First-principles data

| formula | space group | system | functional | result |
|---|---|---|---|---|
| S | C2/c | +1.5% shear strain between [010] and [001] | TM | average electron effective mass 0.54 m_0 |
| B2 RhAl | Pm-3m, No. 221 | +2% isotropic strain within the (110) plane | DFT (PBEsol) | mean density of states in a window of roughly ±0.2 eV centred on EF 0.341 states/eV per atom; mean magnitude of the group velocity on the Fermi surface 4.994 10⁵ m/s; elastic strain energy 11.22 meV per atom; half-trace of the in-plane stress tensor (compression negative) 6.571 GPa |